Task: estimate the r2SCAN+rVV10 result for C$_4$H$_{10}$BClN$_2$O (space group P$\bar{1}$, no. 2).
Answer: field gradient Vzz (B) 1.60 ×10²¹ V/m², field gradient's asymmetry (B) 0.82, quadrupole coupling size (B) 1.57 MHz, highest NQR line (B) 0.867 MHz, field gradient Vzz (O) -25.2 ×10²¹ V/m² and field gradient's asymmetry (O) 0.97

Task: estimate the r²SCAN result for BRh$_6$Ta$_2$ (space group Fm$\bar{3}$m, no. 225).
Answer: field gradient Vzz (Ta) 0.00 ×10²¹ V/m², field gradient Vzz (Rh) -2.31 ×10²¹ V/m², field gradient's asymmetry (Rh) 0.00 and field gradient Vzz (B) 0.00 ×10²¹ V/m²